Compound	Symmetry	Case	Functional	Nearest-neighbor Gd-As distance (charge state 0) [Å]	Distance of the Gd atom from the lattice site, charge 0 [Å]
cubic ordered In$_{0.75}$Al$_{0.25}$As	#215	substitutional gadolinium on the aluminum site, ordered alloy	DFT-HSE06	2.78	0.03